Computed values

- TiVN2 (P4/mmm): DFT (r2SCAN) formation energy -1.62 eV per atom
- FeRu2Al3 (P4/mmm): DFT (r2SCAN) formation energy -0.58 eV per atom
- Rb3Ce2AcTe6 (C2/m): r²SCAN+rVV10 formation energy -1.70 eV per atom
- YbNi4Cd (F-43m): DFT (r2SCAN) formation energy -0.23 eV per atom